{"formula": "BaCO₃", "sg": "C2/c", "xc": "r²SCAN with spin–orbit coupling", "VB spin splitting [meV]": 0.00, "spin-splitting coefficient α_VB [eV Å]": 0.00, "spin-orbit-induced spin splitting in the conduction band [meV]": 0.00, "linear spin-splitting coefficient of the conduction band [eV Å]": 0.00}
{"formula": "La₂S₃", "sg": "Ia3̄", "xc": "r²SCAN+rVV10", "modulus of rigidity [GPa]": 19.1, "Young's modulus [GPa]": 51.8, "transverse contraction ratio": 0.36, "ρ [g cm⁻³]": 4.13, "bulk modulus (K) [GPa]": 60.7, "A_U": 0.06, "experimental value": "La2S3 (phase not stated): density 4.92 g/cm³ (293 K)"}
{"formula": "MoRb₂Se₄", "sg": "Pnma", "xc": "r²SCAN+rVV10", "effective mass of electrons along the crystallographic b axis [mₑ]": 0.62, "m_e*[001] [mₑ]": 1.3, "a-axis electron effective mass [mₑ]": 1.6}
{"formula": "Au₆BaSn₄", "sg": "P6̄", "xc": "r2SCAN", "reflectance at 450 nm [%]": 59, "reflectance at 550 nm [%]": 66, "reflectance at 633 nm [%]": 67, "reflectance at 650 nm [%]": 68}
{"formula": "AlAu₃Nb₁₂", "sg": "Pmmm", "xc": "r2SCAN", "real dielectric function ε_1(633 nm)": -7.9, "absorptive part ε_2 of the complex permittivity for 633 nm light": 30}
{"formula": "NbO₆RbTe", "sg": "Imma", "xc": "r2SCAN", "Nb quadrupolar coupling constant C_Q (absolute value) [MHz]": 63.6, "highest-frequency Nb NQR line [MHz]": 10.4, "principal component of the electric field gradient at the tellurium site [×10²¹ V/m²]": 11.0, "EFG asymmetry parameter η at the Te site": 0.38}
{"formula": "InPdPtSr", "sg": "R3m", "xc": "r2SCAN", "width of the hyperbolic region [eV]": 0.00, "mean imaginary part of the interband dielectric function from 800 to 2500 nm": 24}
{"formula": "Bi₂Pb₂Te₅", "sg": "P3̄m1", "xc": "r²SCAN+rVV10", "bulk-to-shear modulus ratio": 2.00, "longitudinal elastic wave velocity (v_l) [km s⁻¹]": 2.52, "transverse speed of sound [km s⁻¹]": 1.38, "Debye-averaged speed of sound [km s⁻¹]": 1.54, "θ_D [K]": 139, "minimum lattice thermal conductivity κ_min [W/mK]": 0.27}
{"formula": "BaCdO₁₂P₄", "sg": "P2₁/c", "xc": "HSE06", "computed minimum direct band gap [eV]": 6.61, "computed band-gap energy (incl. SOC) [eV]": 6.61}
{"formula": "Cu₂EuS₄Si", "sg": "I4̄2m", "xc": "r2SCAN", "Eu 5d electron count per atom (filled states)": 1.4, "Eu 4f electron count per atom (filled states)": 7.0, "barycentre of the filled part of the Eu 4f band referenced to the valence band edge E_v [eV]": -0.06, "Cu 3d electron count per atom (filled states)": 9.8, "barycentre of the filled part of the Cu 3d band referenced to the valence band edge E_v [eV]": -2.72, "Si 3p electron count per atom (filled states)": 2.2}
{"formula": "C14H15NO", "sg": "P-1", "xc": "r²SCAN+rVV10", "electron effective mass [mₑ]": 3.70}
{"formula": "Ba₂Bi₆Rh", "sg": "P3̄m1", "xc": "r²SCAN+rVV10", "L*": 82, "CIE 1976 a* coordinate": 1, "colour coordinate b*": 5, "CIE 1976 a,b chroma": 5}